Simulation summary

* Ag0.5Cu0.5InSe2 (space group I-42d, No. 122), configurationally random alloy: r2SCAN+rVV10 mean nearest neighbour distances (Ag–Se) 2.62 Å, mean nearest neighbour distances (Cu–Se) 2.42 Å
* Ga0.933As0.067P (space group F-43m, No. 216), configurationally random alloy: r²SCAN mean nearest neighbour distances (Ga–P) 2.36 Å, mean nearest neighbour distances (As–P) 2.47 Å
* Ag0.367Cu0.633AlO2 (space group R-3m, No. 166), configurationally random alloy: r²SCAN mean nearest neighbour distances (Ag–O) 2.05 Å, mean nearest neighbour distances (Cu–O) 1.90 Å
* Mg0.75Mn0.25Se (space group F-43m, No. 216), configurationally random alloy: r2SCAN+rVV10 mean nearest neighbour distances (Mg–Se) 2.56 Å, mean nearest neighbour distances (Mn–Se) 2.54 Å